First-principles data

Task: estimate the SOGGA result for Sc2RuIrZn2 in Pm.
Answer: computed band gap 0.00 eV

Task: estimate the DFT (PBEsol) result for a tin dopant on a gallium site (SnGa) (site 5 of 5) in Ga5AlN3As3 in P3m1 (site fraction 1/15).
Answer: density of states within about 0.4 eV of the Fermi level 0.142 states/eV per atom

Task: estimate the MACE-MPA-0 (machine-learned potential) result for RuIr2Co9 in P-6m2.
Answer: shear modulus (Hill average) 114.4 GPa, Young's modulus (Hill average) 294.7 GPa, elastic constant C11 423.6 GPa, elastic constant C12 170.4 GPa, elastic constant C13 120.9 GPa and elastic constant C33 414.9 GPa

Task: estimate the HSE06 hybrid DFT result for RhNiP in P31m.
Answer: density of states within about 0.4 eV of the Fermi level 0.284 states/eV per atom

Task: estimate the AM05 result for Cd substituting for Al (13-fold site) in Co3CuAl4 in P4/mmm (1 in 16) (remark: doubtful: it includes the strain energy of another functional's geometry).
Answer: substitution energy 1.61 eV

Task: estimate the HSEsol result for MoCrC in P3m1.
Answer: density of states within about 0.4 eV of the Fermi level 0.490 states/eV per atom

Task: estimate the HSE06 hybrid DFT result for a (100)-oriented surface of La4InTe3 in I4/mmm (film 16.0 angstroms in thickness).
Answer: density of states within about 0.2 eV of the Fermi level 0.333 states/eV per atom

Q: What does HSE06 hybrid DFT give for the (001) surface of CdZnGe2O6 in C2/c (5.3 Å film)?
A: The ionization potential is 8.03 eV.

Task: estimate the r2SCAN meta-GGA result for the (110) surface of CuInSn2 in P4/mmm (6.8 Å film).
Answer: density of states within about 0.2 eV of the Fermi level 0.305 states/eV per atom

Task: estimate the r2SCAN meta-GGA result for B substituting for Al (site 3 of 4) in In3Al4P6As in Cm (1 in 12).
Answer: lattice constant a 13.19 Å, lattice constant b 3.983 Å, lattice constant c 12.02 Å, mean distance from the doped site to its 4 nearest neighbours 2.108 Å and change in volume per atom -2.290 %

Q: What does optB88-vdW give for a (110)-oriented surface of ordered Sc0.5Al0.5N in P4/nmm (film 10.8 angstroms in thickness) (remark: doubtful: it includes the strain energy of another functional's geometry)?
A: The surface energy is 1.20 J/m2.

Task: estimate the r2SCAN meta-GGA result for ordered LaRu2Al0.5In1.5B in I4mm.
Answer: volume 18.3 Å³/atom

Q: What does HSE06 hybrid DFT give for neutral aluminum on the phosphorus site (AlP) in InAl2NP2 in I-4m2 (simulation box of 30 atoms)?
A: The computed widest gap near the Fermi level is 0.697 eV and the computed gap between filled and empty levels is 0.412 eV.

Q: What does AM05 give for a slab model of the (001) surface of PtPd8Sn2 (film thickness ~12 Å, plane indexed on the ordered lattice, Ni replacing the outermost Pd atoms)?
A: The density of states within about 0.2 eV of the Fermi level is 1.055 states/eV per atom, the spin polarisation near the Fermi level is -43.05 % and the largest spin moment on one atom is 0.748 μB.

Task: estimate the DFT-LDA result for a sheet of AsSe2 in C2/m (3 layers).
Answer: electron affinity 4.43 eV

Task: estimate the r2SCAN meta-GGA result for an iodine dopant on a tellurium site (ITe) in tetragonal indium(II) telluride (site fraction 1/16).
Answer: computed gap between filled and empty levels 0.000 eV

Q: What does r2SCAN meta-GGA give for Cr substituting for Mn in theta-MnN in I4/mmm (1 in 16)?
A: The lattice constant a is 2.972 Å, the lattice constant c is 4.153 Å, the mean distance from the doped site to its 6 nearest neighbours is 2.090 Å and the change in volume per atom is -0.283 %.

Q: What does HSE06 hybrid DFT give for a (10-11)-oriented surface of V4Cr in R-3m (film 13.8 angstroms in thickness)?
A: The density of states within about 0.2 eV of the Fermi level is 0.764 states/eV per atom.

Q: What does OFR2 give for ordered Al0.75In0.25As0.25Sb0.75 in Cm (remark: doubtful)?
A: The electron effective mass is 0.16 m_e.

Task: estimate the r2SCAN meta-GGA result for MgYAu2Zn2 in P-3m1.
Answer: formation energy -0.61 eV/atom

Task: estimate the MACE-MPA-0 (machine-learned potential) result for a bismuth dopant on a tellurium site (BiTe) (site 3 of 3) in a sheet of ordered Sb2S0.5Te2.5 (site fraction 1/10) (remark: doubtful: this method may have relaxed the cell to another structure than the given one).
Answer: substitution energy 0.85 eV

Task: estimate the HSE06 hybrid DFT result for a neutral nitrogen-site vacancy (VN) (site 3 of 3) in ordered Hf0.5Zr1.5N in Cmmm (simulation box of 24 atoms).
Answer: density of states within about 0.4 eV of the Fermi level 0.402 states/eV per atom

Q: What does DFT (PBEsol) give for Hf4Cu4Ge2Si2Bi3Sb in Fmm2?
A: The formation energy is -0.20 eV/atom.

Q: What does HSE03 give for a (10-10)-oriented surface of Be2Ru in P63/mmc (film 3.7 angstroms in thickness)?
A: The work function is 4.61 eV.

Task: estimate the DFT-LDA result for an oxygen dopant on a nitrogen site (ON) in Ca3GaN in Pm-3m (site fraction 1/7) (remark: doubtful: the average over energy may be far from the value at the Fermi level itself, and can even change the other way).
Answer: density of states within about 0.4 eV of the Fermi level 0.700 states/eV per atom

Task: estimate the PBEsol+DMFT result for Cr substituting for Ge in stannite Cu2ZnGeSe4 in I-42m (1 in 4).
Answer: largest lasting moment of a d shell in the paramagnet 3.199 μB and largest instantaneous moment of a d shell 3.484 μB

Task: estimate the HSE06 hybrid DFT result for a (001)-oriented surface of ordered PbSe0.8Te0.2 in I4/mmm (film 15.4 angstroms in thickness).
Answer: surface energy 0.18 J/m2

Task: estimate the vdW-DF3-opt1 result for a freestanding sheet of ordered Sn0.8Ge0.2SSe in Cm (2L) (remark: doubtful).
Answer: electron affinity 5.98 eV

Q: What does HSE06 hybrid DFT give for a (100)-oriented surface of FrGaSSe in P-1 (film 16.6 angstroms in thickness)?
A: The electron affinity is 2.43 eV.

Task: estimate the SevenNet-0 (machine-learned potential) result for SrIrGaO6 in P312.
Answer: volume 14.0 Å³/atom

Task: estimate the r2SCAN meta-GGA result for a (100)-oriented surface of PtPd4Bi in C2/m (film 9.3 angstroms in thickness).
Answer: work function 4.82 eV

Q: What does r2SCAN meta-GGA give for a slab model of the (110) surface of Ni3InAl2 (film thickness ~8 Å, plane indexed on the ordered lattice, Ga replacing the outermost Al atoms)?
A: The work function is 4.68 eV.